DFT results

## 3C-SiC in F-43m, Mn substitutional on Si (Mn_Si), 3C polytype, charge 0, spin 3/2, about Cs symmetry, nucleus: Si with 4 C at 1.87 to 1.89 Å, 3.12 Å from the atom with the most spin, mean of 2 alike
r²SCAN on HSE06 geometries results
net spin on the atom (in its Voronoi cell): 0.023 electrons

## monoclinic HfO2 in P21/c, Nb on Hf's site next to a vacancy of O, charge -3, spin 1, on the O site with 3 Hf at a mean 2.08 Å, about C1 symmetry, nucleus: Hf with 6 O at 2.06 to 2.36 Å, 2.87 Å from the atom with the most spin
DD-PBE0 on HSE06 geometries results
remark: the ground state is unsure
net spin on the atom (in its Voronoi cell): 0.121 electrons